First-principles data

Q: What does MACE-MPA-0 (machine-learned potential) give for Fe4Ni3Pt2 (Imm2)?
A: The E_f is -0.11 eV/atom.

Task: estimate the rVV10+SOC result for Pt2VSSe5 (P3m1).
Answer: net spin moment 0.14 Bohr magnetons per atom

Q: What does BLYP give for Al5CuRu4 (P4/mmm) (uniaxial strain ∥ [100]: +3%)?
A: The density of states within about 0.2 eV of the Fermi energy is 0.577 states/eV per atom.

Task: estimate the PET-MAD-S 1.6 (machine-learned potential) result for Zn3Hg4MgS8 (P3m1).
Answer: lowest zone-center optical phonon frequency (negative if imaginary) 16.26 cm-1

Task: estimate the rVV10 result for SnSb6Te10 (R-3m).
Answer: E_f -0.14 eV/atom

Q: What does r²SCAN give for B2 RhMn (120-degree spiral spin configuration)?
A: The net spin moment is 0.00 Bohr magnetons per atom.

Q: What does r²SCAN give for Co5NiSe8 (F-43m)?
A: The E_f is -0.34 eV/atom.

Task: estimate the GGA-PBEsol result for Al12NbTi3 (Im-3m).
Answer: volume per atom 15.5 Å³/atom